DFT results

Within rVV10, TaTi2S2Se4 in Cm (on the lattice of TaSn2S2Se4) is found to have a magnetization M of 0.11 Bohr magnetons per atom.
orthorhombic Au3Ti2 in No. 63 (in the Ti2Pd3 lattice) was studied in DFT-HSE06, where its magnetization M equals 0.38 Bohr magnetons per atom.
Within DFT-PBEsol, rhombohedral Ga2Co4FeMn in No. 160 (+1.2% equibiaxial strain in (11-20)) is found to have a magnetization M of 1.14 Bohr magnetons per atom.
Within LDA (VWN), tetragonal PdUSb2 in No. 129 is found to have a magnetization M of 0.00 Bohr magnetons per atom.